rhombohedral Lu<sub>2</sub>Mn<sub>3</sub>Co<sub>4</sub> (R-3m, #166)
functional: PBE
V/N: 14 Å3/atom

tetragonal SrAl<sub>4</sub> (I4/mmm, #139)
functional: AM05
V/N: 22 Å3/atom